Calculated properties

| Formula | Symmetry | Theory | Optical reflectivity at a wavelength of 589 nm [%] | Optical constant n at 589 nm | Optical constant k at λ = 589 nm | Optical constant n at 193 nm | Optical constant k at λ = 193 nm |
|---|---|---|---|---|---|---|---|
| Zr6GaSi | P-6m2 | SCAN | 57.30 | 3.410 | 3.534 | 1.597 | 2.626 |